We ran TPSS on BaSrCa₂O₄ (space group Cmmm, #65) (remark: doubtful: the cell and its end members may not have kept one structure) and found that its mixing enthalpy with respect to Cmmm BaSr₃O₄ and Cmmm BaCa₃O₄ is 44.93 meV atom⁻¹.